First-principles data

According to r²SCAN+rVV10, orthorhombic Ba1 Pt1 Sr2 [Cmcm] has an exfoliation energy of 47.9 meV Å⁻², an E_exfol/atom of 262 meV atom⁻¹, a N(EF) of the monolayer of 1.02 per eV per atom, a monolayer WF of 2.63 eV and a layer thickness d (between outermost atomic centres) of 4.83 Å.

According to r2SCAN meta-GGA, Ta on Hf's site in HfZrO4 [Pc] (an ordered alloy) (remark: some electrons of Ta_Hf(-3) may be the host's own; some electrons of Ta_Hf(-4) may be the host's own) has a (−4/−3) defect level above the top of the valence band of 4.63 eV.

According to r²SCAN+rVV10, the (101̄1) surface plane of rhombohedral AgCSO₃F₃ (AgOTf) [R3̄] (outermost layer F, subsurface AgO) has an outward shift δz of outer F atoms with respect to mid-slab of -0.21 Å.

At the r2SCAN meta-GGA level, the (100) surface of L12 Pt3In [Pm-3m] (ending in PtIn over 2 Pt) shows a WF of 4.54 eV.

At the r2SCAN meta-GGA level, Kᵢ migration in La₂O₃ (lanthanum(III) oxide) (hexagonal, +1 charge state) (remark: this method missed its lab check) shows a diffusion barrier in the (0 0 1) plane of 1.17 eV.

At the r²SCAN with HSE06 band edges level, the Al_Ge defect in double perovskite La₂MgGeO₆ shows a full width at half maximum of the emission band at 300 K for electron capture at charge 0 of 0.72 eV.

According to r2SCAN meta-GGA, a random alloy of SrBi1.5Sb0.5O6 [P-31m] has an average volume per atom of 15.7 Å3/atom.

According to r²SCAN+U, the (111̄) surface plane of monoclinic Ge2 Mo1 O6 [C2/c] (outermost layer O, subsurface Ge, from the bulk band edges) has an ionization energy of 6.43 eV.

According to r2SCAN meta-GGA, the (111) surface plane of orthorhombic Zn₂SnO₄ (dizinc stannate) [Cmmm] (outermost layer 2 O, subsurface Zn) has a surface energy γ of 1.12 J m-2.

At the r2SCAN meta-GGA level, monoclinic Ag2 Ni1 O4 Rh1 [P2/m] shows a ΔHf of -0.78 eV per atom.

According to r²SCAN with HSE06 band edges, the Mg_Sc defect in cubic scandium(III) oxide (site 24d at 0.29 0 0.25) has a number of unpaired electrons in the +1 charge state of 0.00, a number of unpaired electrons in the 0 charge state of 1 and a number of unpaired electrons in the -1 charge state of 0.00.

According to HSE06 hybrid DFT, a randomly substituted solid solution of InₓGa₁₋ₓSe (x = 0.375) [P6̄m2] has a L-valley energy gap measured from the VBM of 1.96 eV.

At the r²SCAN with HSE06 band edges level, the Al_Ge defect in cubic Ge1 Nb1 Rh1 [F4̄3m] (in the growth that favours it most) shows a defect formation energy at mid-gap of 1.28 eV.

According to r²SCAN with HSE06 band edges, the Tm_Ca defect in monoclinic Ca1 Mo1 O6 Sr2 [P2₁/c] (remark: further charges may be stable; Its formation energy is below zero at every Fermi level, so either the crystal takes up this defect in bulk, or a competing phase that would limit it isn't listed) has a PL FWHM (300 K, hole capture, initial charge 0) of 0.60 eV.

At the r2SCAN meta-GGA level, the (001) surface of HfCuGe2 [P4/nmm] (ending in half a plane of Ge over Hf) shows a WF of 4.88 eV.

At the HSE06 hybrid DFT level, interstitial K in K3Au3Sb2 [R-3m] shows a (0/+1) defect level above the top of the valence band of 1.38 eV and a (0/+1) defect level below the bottom of the conduction band of 0.01 eV.

At the r²SCAN+rVV10 with HSE06 band edges level, Ni on Ge's site in GeS2 [P42/nmc] (in the growth that favours it most) (remark: further charges may be stable) shows a defect formation energy at mid-gap of 1.75 eV.

According to r²SCAN+rVV10, the (301̄) surface plane of monoclinic Se4 Sn1 Y2 [C2/m] (outermost layer 2 Se, subsurface Y) has an outward shift δz of outer Se atoms with respect to mid-slab of -0.09 Å.

According to r2SCAN meta-GGA, the (111̄) surface plane of monoclinic F6 Ga2 Mg1 [C2/c] (outermost layer half a plane of Ga₂F₂, subsurface Ga) has a position of filled surface states above the valence band edge of 0.34 eV and a mean in-plane tensile surface stress of 0.5 N/m.

According to HSE06 hybrid DFT, N on O's site in TeSe3O [P1] (site 1a at 0.33 0.8 0.02) (remark: further charges may be stable) has a (−1/0) defect level above the top of the valence band of 0.26 eV and a (−1/0) defect level below the bottom of the conduction band of 1.58 eV.

At the r2SCAN meta-GGA level, a self-trapped hole (STH) in trigonal Al1 O6 Te1 Y1 [P3̄1c] shows a self-trapping energy of 0.84 eV, an Et − Ev of 2.13 eV, an energy cost of the lattice distortion of 1.29 eV and an activation energy for hopping of 0.22 eV.

At the r2SCAN meta-GGA level, monoclinic Ca5 Cu6 O12 [P2/c] shows a magnetic moment of 0.00 μ_B/atom.

According to r²SCAN with HSE06 band edges, the F_S defect in monoclinic Ag1 Ga1 S3 Zn1 [Cm] (site 2a at 0.5 0 0.7) has a (−1/+1) defect level above the top of the valence band of 1.53 eV and a (−1/+1) defect level below the bottom of the conduction band of 0.40 eV.

At the HSE06 hybrid DFT level, the (101̄) surface plane of monoclinic Ca3 Ga2 P4 [C2/c] (outermost layer Ga, subsurface CaP, from the bulk band edges) shows an electron affinity (EA) of 2.36 eV.